Calculated properties

crystal & case & theory & remark & segregation energy E$_{seg}$ referenced to the lowest-energy site in bulk RuAl (negative = favorable) [eV] \\
\hline
asymmetric 52.2° Σ75 (3 $\bar{4}$ 0)/(2 $\bar{1}$1 10) grain boundary of CsCl-type RuAl with interstitial carbon & site no. 1 of 125 in order of increasing energy from a machine-learning potential, 0.75 solutes per nm² & DFT (PBEsol) & not checked against measurements & -1.50 \\